## Ga$_2$Co$_3$Sr (P6/mmm, No. 191)
r²SCAN results
remark: doubtful
C$_{11}$: 103.7 GPa
C$_{12}$: 36.44 GPa
C$_{13}$: 106.7 GPa
C$_{33}$: 1.34 GPa
C$_{44}$: 71.80 GPa

## NiCoFe$_4$B$_4$ (C2/m, No. 12)
PET-OMat-S (machine-learned potential) results
Debye temperature from elastic constants: 647.4 K

## Ba$_2$FeTaO$_6$ (barium iron tantalate) (Fm$\bar{3}$m, No. 225)
PBEsol+SOC results
remark: not the ground state
largest on-site spin moment: 3.966 μB
largest magnitude of the atomic orbital moment μ$_L$: 0.025 μB

## V$_2$TiSiC$_4$ (Pmm2, No. 25)
PBEsol results
longitudinal sound velocity v$_l$ (polycrystalline): 8.548 km s⁻¹
transverse wave speed c$_T$ in a polycrystalline solid: 4.225 km s⁻¹
Debye temperature from elastic constants: 628.6 K

## In$_4$P$_3$Sb (I$\bar{4}$2m, No. 121)
PET-OMat-S (machine-learned potential) results
frequency of the lowest Γ-point optical mode (negative values denote imaginary frequencies): 57.86 cm-1
lattice thermal conductivity (κ$_{xx}$ + κ$_{yy}$ + κ$_{zz}$)/3 at room temperature: 16.20 W/(m·K)
lattice thermal conductivity κ$_⊥$ (normal to c) at room temperature: 16.99 W/(m·K)
c-axis component of the lattice thermal conductivity tensor at room temperature: 14.62 W/(m·K)
average lattice thermal conductivity of the isotopically pure crystal at room temperature: 16.30 W/(m·K)

## Ga$_2$In$_2$PSbAsN (Pm, No. 6)
r²SCAN results
density: 5.582 g/cm3
mean nearest-neighbour distance: 2.300 Å
unit-cell parameter a: 5.636 Å
lattice parameter b: 4.047 Å
c lattice constant: 7.964 Å
lattice parameter β (conventional cell): 90.45 degrees

## YSeO$_3$F (P2$_1$/m, No. 11), +1.5% uniaxial strain along [100]
PBEsol results
atomic volume: 16.6 Å³ per atom

## Ni$_4$CoMn (Pmm2, No. 25), at 10 GPa
vdW-DF2 results
net magnetic moment μ: 1.04 μB/atom

## MoTi$_2$C (C2/m, No. 12), on the lattice of Ti2NbC
HSE06 results
calculated energy band gap: 0.00 eV

## Ca$_2$N$_2$S (C2/c, No. 15), -0.8% uniaxial strain along [010]
r²SCAN results
atomic volume: 17.3 Å³ per atom

## Nb4VN5 (Amm2)
MACE-MPA-0 (machine-learned potential) results
frequency of the lowest Γ-point optical mode (negative values denote imaginary frequencies): 152.6 cm-1

## MgCdSSe (Cm, No. 8)
PET-OMat-S (machine-learned potential) results
atomic volume: 26.4 Å³ per atom